a-InGaZnO4:H_i, 168-atom cell, configuration 5 by r²SCAN (remark: a learned potential made the glass; the activation energy is too high, to judge by measurements) → migration energy for long-range transport measured from the global-minimum site, charge state +1 1.24 eV